First-principles data

| compound | symmetry | case | expt. | theory | remark | result |
|---|---|---|---|---|---|---|
| V3WAl2C2 (vanadium tungsten aluminum carbide) | P3m1 | Mn_V defect (site 3 of 3), site fraction 1/12 | - | GGA-PBEsol | - | N(E) within ~0.4 eV of EF 0.599 states/eV per atom; spin polarization near the Fermi level 0.58 %; maximum local spin moment 0.635 μB |
| LiHAlPO5 | P-1 | Ge_P defect, site fraction 1/4 | - | HSE06 hybrid DFT | - | energy of substitution 5.9 eV |
| ordered GaP0.5As0.5(010) surface | P21/m | film thickness 17.6 Å | - | HSE06 hybrid DFT | - | surface energy σ 0.8 J/m^2 |
| Co2Pt2NiAl intermetallic | - | film, in (110) orientation,, thickness ~8 Å, B replacing the outermost Al atoms | - | HSE06 hybrid DFT | doubtful | electron work function 4.6 eV |
| SrPbHf2O6 | Cm | - | - | DFT-LDA | - | V/N 15 Å^3/atom |
| AuAsTe(010) surface | P-1 | film thickness 10.7 Å | - | rev-vdW-DF2 | - | electron work function 4.4 eV |
| ordered ZnSe0.5Te0.5 | Pmm2 | - | ZnSe0.5Te0.5 (alloy, F-43m): band gap 2.3 eV | HSE06 hybrid DFT | - | calculated largest gap near EF 1.766 eV; calculated HOMO-LUMO gap 1.766 eV |
| KNa2Au3AsP | R3m | - | - | HSE06 hybrid DFT | - | V/N 24 Å^3/atom |